Simulation summary

Formula	Space group	System	Method	Remark	Result
NbAl3	I4/mmm	Re on Al's site, the lowest of the inequivalent sites	RPBE on r²SCAN geometries	not checked against measurements	dissolution energy of Re with elemental bulk Re and Al as reference states 1.98 eV
gas-phase ion-pair formation e⁻ + BBr3(NHMe2) → BBr3⁻ + HNMe2⁺ + e⁻	-	-	PBE0-D3(BJ)//ωB97X-D3(BJ)	not checked against measurements	0 K thermochemical threshold energy 8.55 eV
Si3Ge (P-4m2) with Pb on 4.17% of the Si sites (1.5×10²¹ cm⁻³)	-	ordered alloy, periodic array of neutral dopants, site beside 2 Si and 2 Ge, at the undoped r2SCAN lattice, site symmetry mm2, no spin-orbit coupling	r²SCAN	not checked against measurements; another form is close in energy, and other methods may prefer it	host-core-aligned shift of the valence band maximum (VBM) with doping 0.104 eV; fraction of spectral weight preserved at the valence band edge 91 %; Pb character at the top of the valence band 7.6 %; doping-induced conduction band edge shift (aligned at the host cores) 0.019 eV; fraction of spectral weight preserved at the conduction band edge 95 %; lead character of the conduction band edge 1.8 %
the reaction SiH3CH3* → SiH2CH3* + H* on Si-terminated tetragonal MoSi2(112) precovered with 4.0 PF3 per nm²	-	1.24 nm² cell	optB88-vdW//rev-vdW-DF2	the same calculation in rev-vdW-DF2 missed its lab check on clean surfaces' barriers; the layer has a lower arrangement that the search missed; the surface itself rearranges; counts from the reactant's rearranged layer; the top may be too high, as its layer is in a higher form than the reactant's; the search may have missed a lower arrangement of the layer; only an estimate, as no saddle converged	energy of the activated complex relative to the reactant in the gas phase 0.45 eV
reaction NiCp2* → Ni(cyclo[CCHCHCHCH])(Cp)* + H* on Ni/Si-terminated NiSi(111) precovered with 7.8 Ni per nm²	-	simulation cell of 1.54 nm² in the surface plane	harmonic transition-state theory on r²SCAN+rVV10//rev-vdW-DF2	the same calculation in rev-vdW-DF2 missed its lab check on clean surfaces' barriers; the barrier may be far too high, as the path may not begin at the reactant's lowest pose; may be too fast, as any rise to the separated fragments isn't counted	log10 of the reactive sticking coefficient at 300 °C 0.0
tetragonal P42/nmc ZrO₂ with La and W substituting 12.5% and 6.25% of the cations, respectively	-	fully relaxed, single Zr₂₆La₄W₂O₆₄ SQS	r²SCAN+rVV10	the tetragonal cell is distorted, and is tetragonal only on average	crystal volume per cation-sublattice site 35.28 Å^3
insertion channel of the gas-phase GeH₂ + RhH(CO)₄ reaction leading to Rh(GeH₃)(CO)₄	-	-	transition-state theory with Eckart tunneling on r²SCAN-D4//ωB97X-D3(BJ)	the same calculation in ωB97M-V missed its lab check on rates; a lower saddle may exist; overstated, as the saddle lies below the reactants; may be far slower at low pressure	log10 of the bimolecular rate constant in cm³/(molecule·s) at 100 °C (high-pressure limit) -9.5; log10 of the bimolecular rate constant in cm³/(molecule·s) at 200 °C (high-pressure limit) -9.5; log10 of the bimolecular rate constant in cm³/(molecule·s) at 300 °C (high-pressure limit) -9.4; log10 of the bimolecular rate constant in cm³/(molecule·s) at 400 °C (high-pressure limit) -9.4
Ni2Si	Pnma	dissolved Bi, rich limits set by the pure elements or spontaneous vacancies, ignoring other compounds	r²SCAN	this method missed its lab check; this route is in doubt	Ni-rich equilibrium activation enthalpy of diffusion via V_Ni, with its most stable site as the zero of energy 5.44 eV; activation energy for Ni-vacancy-mediated diffusion at equilibrium under Si-rich conditions, referenced to the most stable site 2.28 eV
oxygen interstitial close to the amorphous SiO₂/amorphous InGaZnO₄ interface	-	1.2 Å into the amorphous InGaZnO4 from interface 1, bonded to 1 In + 1 O at charge +2, bonded to 2 Ga + 1 In at charge -2	HSE	one site in one model; a metastable level; not converged with the cell's size; this method missed its lab check; includes rebonding	Franck–Condon (vertical) transition level from charge -1 to -2, above Ev of a-InGaZnO₄ 3.51 eV; Franck-Condon relaxation energy in charge state -2 after the vertical transition from -1 1.95 eV; Franck–Condon (vertical) transition level from charge -2 to -1, above Ev of a-InGaZnO₄ 0.21 eV; Franck-Condon relaxation energy in charge state -1 after the vertical transition from -2 1.35 eV; configuration-coordinate difference ΔQ between the -1 and -2 charge states 5.7 amu^½ Å
Mo₃Si	Pm3̄n	Au diffusing by the vacancy mechanism, substituting for Mo, as a complex with a vacant Mo site	RPBE on r²SCAN geometries	not checked against measurements	binding energy of the solute–vacancy pair (positive values mean binding) 1.67 eV
wurtzite CdSe	P63mc	Ir on Cd's site	HSE	-	dNN(Ir–Se) at q = +2 2.38 angstrom; displacement of Ir from the lattice site in charge state +2 0.09 angstrom
oxygen vacancy (V_O) close to the interface between amorphous ZrO₂ and amorphous SiO₂	-	mixed Si/Zr coordination (2 Si, 1 Zr), 1.4 Å inside a-SiO₂ from interface 2, EF at the top of the a-ZrO₂ valence band, μ set by molecular O₂	r²SCAN	one site in one model; not checked against measurements	formation energy of the +2 charge state 0.13 eV; formation energy of the +1 charge state 3.45 eV; formation energy of the 0 charge state 5.83 eV
wurtzite GaN	P63mc	S on N's site next to a vacancy of Ga, charge +1, spin 3/2, about C3v symmetry, nucleus: S with 3 Ga at 2.29 Å, part of the defect, 3.04 Å from the atom with the most spin	DD-PBE0 on HSE06 geometries	the ground state is unsure; the isotropic part lacks core polarization	A_iso(³³S) 25.3 MHz; anisotropic ³³S hyperfine parameter b (A∥ = a + 2b) 2.27 MHz
gas-phase protolysis SiH(N(CH3)2)3 + HCOOH → Si(N(CH3)2)3(OCHO) + H2	-	-	ωB97X-D3(BJ)	-	first reactant's reacting Si–H bond length 1.49 angstrom; MBO(Si–H) for the reacting bond in the first reactant 0.97; Si partial charge in the first reactant (Hirshfeld scheme) 0.41 e; R_H–O (reacting bond in reactant 2) 0.97 angstrom; MBO(H–O) for the reacting bond in the second reactant 0.95
reaction 13/5 Ti5Si3(s) + SiH4(g) → 11/5 Ti5Si4(s) + 2 TiH2(s)	-	-	r²SCAN+rVV10//rev-vdW-DF2	not checked against measurements	ZPE-uncorrected reaction energy (electronic energies only) -3.14 eV; Gibbs free energy of reaction at 200 °C and 1 bar partial pressure of each gas -2.07 eV; Gibbs free energy of reaction at 300 °C and 1 bar partial pressure of each gas -1.87 eV; Gibbs free energy of reaction at 400 °C and 1 bar partial pressure of each gas -1.66 eV
dangling bond on a silicon atom with two Si and one O nearest neighbors, in the vicinity of the HfSiO₄/Si(001) interface	-	0.7 Å into the Si from interface 1, the upper (001) face of Si against HfSiO4, total charge 0, reaction: Si-H + H′2 → Si-H′ + HH′	r²SCAN+rVV10	one path at one site in one model; the same calculation in HSE06 missed its lab check	reactant-state energy measured from the neutral passivated site and a gas-phase H₂ molecule at infinite separation 0.10 eV; transition state (TS) energy with the non-interacting neutral passivated defect and H₂ gas molecule as the reference 2.24 eV
amorphous In-Ga-Zn oxide (In:Ga:Zn = 4:1:1)	-	Ga atom (neighbours O at 1.86, 1.88 and 1.94 Å; H at 1.55 Å; nearest metal In at 3.01 Å; 1.55 Å from the defect) at an O vacancy holding one H (charge -1; as H on metal; the missing O was bonded to 1 In and 2 Ga; nearest metals Ga at 1.6 Å, In at 1.7 Å, Ga at 2.1 Å, In at 3.5 Å and In at 3.6 Å)	LAK on r²SCAN geometries	such values missed their lab check; a learned potential made the glass; it may ionize in a larger cell; metals trap two of the electrons, and in HSE06 such forms are almost never as stable as charge +1	⁷¹Ga QCC (C_Q) -29.9 MHz; asymmetry parameter η of the electric field gradient tensor 0.83
the reaction HCOOH* → COOH* + H* on Ru(10-15) precovered with 1.8 PhEt per nm²	-	1.69 nm² cell, PhEt: ethylbenzene	harmonic transition-state theory on r²SCAN+rVV10//rev-vdW-DF2	the same calculation in rev-vdW-DF2 missed its lab check on clean surfaces' barriers; an adsorbed state may be short-lived; the saddle is mainly another motion than the bond's breaking	log10 kf(200 °C) in s⁻¹ 10.8; log10 kf(300 °C) in s⁻¹ 11.2; log10 kf(400 °C) in s⁻¹ 11.5
surface dissociation step H₂(ad) → 2 H(ad) on rhodium(211) with a pre-existing chlorine coverage of 5.6 atoms per nm²	-	simulation cell of 1.07 nm² in the surface plane	r²SCAN+rVV10//rev-vdW-DF2	not checked against measurements; the slab's lower magnetic state isn't used	ΔEr (each adsorbed species calculated separately) -0.54 eV
one Cd atom on suspended single-layer 1T-ZrS₂ with a closest-spaced pair of V_S, one per face	-	-	RPBE on r²SCAN+rVV10 geometries	the same calculation in r2SCAN+rVV10 missed its lab check; the empty opening is metastable	−ΔE_ads at the most stable site, relative to the free atom 0.37 eV; transition-state energy for penetration relative to the free atom 1.49 eV; most favourable site energy, adatom on the perfect sheet taken as zero -0.59 eV; saddle-point energy for permeation through the sheet, relative to an adatom on the pristine sheet 1.27 eV
surface of amorphous Al₂O₃, initially clean, with HBr adsorbed at an areal density of 0.9 nm⁻²	-	lateral cell area of 1.11 nm²	r²SCAN+rVV10	a rebuilt layer, which a real surface needn't reach; one patch of a glass that a learned potential made	q_Al from Bader analysis before modification, averaged over surface Al that will bond to 1 added Br 2.56 e; final-state mean Bader charge of surface aluminum bonded to 1 added Br 2.54 e; mean d(Al–O) of intact back bonds, pre-modification, surface Al receiving 1 added Br 1.725 angstrom; post-modification average Al–O back-bond distance (unbroken bonds) at surface Al sites with 1 added Br 1.771 angstrom
ferroelectric orthorhombic HfO₂	-	Mg replacing Hf (Mg(Hf)), charge -1, spin 1/2, about C1 symmetry, nucleus: Hf with 7 O at 2.02 to 2.24 Å, 2.24 Å from the atom with the most spin	HSE	this charge is never the stable one; the electron may be partly the host's own; the isotropic part lacks core polarization	¹⁷⁷Hf principal hyperfine coupling constant (smallest in magnitude) -15.4 MHz; intermediate-magnitude principal value of the ¹⁷⁷Hf hyperfine tensor -16.1 MHz; largest-magnitude principal value of the ¹⁷⁷Hf hyperfine tensor -16.6 MHz
antiparallel bilayer of H-WTe2 on PtS2 in AbC BaB stacking	-	stacking listed bottom to top, anions in uppercase, layers strained to a common in-plane lattice constant	optB86b-vdW	not checked against measurements	potential step ΔV (upper minus lower vacuum) 305.4 mV; interlayer C-mode frequency (rigid-layer approximation) 15.1 1/cm; layer-breathing phonon frequency with the layers treated as rigid 25.9 1/cm
Nb2N	P-31m	La migration by the vacancy mechanism, on Nb's site, paired with a vacancy of Nb	PBEsol on r²SCAN geometries	the same calculation in r2SCAN missed its lab check	extrinsic diffusion activation energy (fixed vacancy concentration) 2.83 eV
acetic acid adsorbed on fluorinated hexagonal La2O3(0001), with 15.0 F per nm²	-	molecular adsorption, coverage 0.83 nm⁻²	HSE06-D3//r²SCAN+rVV10	not checked against measurements; one of several forms of this termination; the surface is metastable, as it has a lower form	adsorption energy E_ads (negative = exothermic) -1.11 eV
clean θ-TaN(0001) slab terminated in Ta	-	ordered monolayer of the amine C12H27N (R-NH2 → RNH2*, R = dodecyl), 4.48 molecules per square nanometre, with 1 in the computational cell	r²SCAN+rVV10 on rev-vdW-DF2 geometries	not checked against measurements	work function of the surface without the monolayer 5.25 eV
low-density a-InGaZnO₄ (ρ = 5.24 g/cm³)	-	Zn atom (bonded to 3 O and 1 H; to 4 O without the defect; 1.69 Å from the defect) at an O vacancy with one H 2.4 Å away (charge -1; as H on metal; the missing O was bonded to 1 Ga and 2 Zn; the metals nearest to the vacant site are Zn at 1.5 Å, Ga at 1.6 Å, Zn at 1.6 Å, Zn at 3.5 Å and Ga at 3.6 Å)	HSE06 on r²SCAN geometries	such values missed their lab check; a learned potential made the glass; metals trap two of the electrons, and in HSE06 such forms are almost never as stable as charge +1	⁶⁷Zn C_Q -17.0 MHz
monoclinic Ga₂O₃	-	defect pair of Mg replacing Ga and N replacing O (Mg(Ga)–N(O)), charge +3, at a 6-fold site of Ga and a 3-fold site of O, C1 symmetry, local vibrational mode: the highest of 2	PBEsol at r²SCAN's lattice	its lab check passed, but had no case like this	harmonic wavenumber 1099 1/cm
a-Ga-Zn-O (cation ratio Ga:Zn = 1:5)	-	78 O atoms, pristine structure from quench run 6	r²SCAN with semicore states	such values missed their lab check; a learned potential made the glass	overall mean magnitude of the ¹⁷O NMR quadrupolar coupling C_Q 2.86 MHz; mean absolute ¹⁷O quadrupolar coupling constant C_Q over the 17 sites coordinated by 3 metal atoms 4.26 MHz; mean absolute ¹⁷O quadrupolar coupling constant C_Q over the 59 sites coordinated by 4 metal atoms 2.45 MHz
fluorinated anatase-phase TiO₂(001) with 4.7 nm⁻² terminal F, after adsorbing 3.1 nm⁻² of HF	-	lateral cell area of 1.28 nm²	r²SCAN+rVV10	a rebuilt layer, which a real surface needn't reach; from a provisional projection	mean ICOHP of the intact Ti–O back bonds before modification, for surface Ti bonded to 1 F of the added atoms -4.53 eV; mean ICOHP per intact Ti–O back bond in the modified surface, surface Ti carrying 1 added F -4.51 eV
amorphous In-Zn oxide (In:Zn = 1:3)	-	Zn atom (bonded to 4 O; 3.53 Å from the defect) at an O vacancy (charge 0; the missing O was bonded to 1 In and 3 Zn; nearest metals Zn at 1.8 Å, Zn at 1.9 Å, In at 2.2 Å, Zn at 2.8 Å and Zn at 3.4 Å)	r²SCAN	such values missed their lab check; a learned potential made the glass	⁶⁷Zn C_Q 16.6 MHz; asymmetry parameter η of the electric field gradient tensor 0.81
monoclinic ZrO₂	P2₁/c	defect pair of Ta replacing Zr and the Zr vacancy (Ta(Zr)–V(Zr)), charge -3, atom: O with 1 Ta at 1.89 Å and 1 Zr at 2.00 Å, 1.9 Å from the defect	HSE06 ΔSCF on r²SCAN geometries	such values missed their lab check	ΔEB(O 1s) relative to the same site in the perfect lattice -0.75 eV; ΔEB(O 1s) relative to the perfect-crystal O site average -1.00 eV